Calculated properties

Calculations on the (10-10) surface of U4ReOsAl6 (P-3m1) (9.0 Å film) with DFT (r2SCAN) (remark: doubtful) yield a work function of 3.69 eV.

Calculations on LaCo<sub>4</sub>B<sub>4</sub>(001) surface (P4<sub>2</sub>/n) (film thickness 7.5 Å) with DFT-LDA yield a work function of 3.98 eV.

Calculations on Ti<sub>6</sub>CoCu(100) surface (I4/mmm) (film thickness 4.2 Å) with N12 yield a work function of 3.68 eV.

Calculations on Ni<sub>2</sub>AuZn(100) surface (I-4m2) (film thickness 7.5 Å) with MGGAC yield a work function of 4.82 eV.

Calculations on HfNi<sub>7</sub>As<sub>2</sub>(100) surface (I4/mmm) (film thickness 3.7 Å) with r2SCAN+SOC yield a work function of 4.40 eV.

Calculations on HfN(11-20) surface (P6<sub>3</sub>/mmc) (film thickness 6.3 Å) with DFT (PBEsol) yield a work function of 3.59 eV. When HfN (Fm-3m) is measured, the work function is 3.7 eV.

With r2SCAN+D3(BJ)-ATM, we obtain for Hf<sub>2</sub>GaN(11-20) surface (R3m) (film thickness 7.9 Å) a work function of 3.36 eV.

With DFT (PBEsol), we obtain for CrMnAl(100) surface (I4mm) (film thickness 7.1 Å) (remark: doubtful) a work function of 3.95 eV.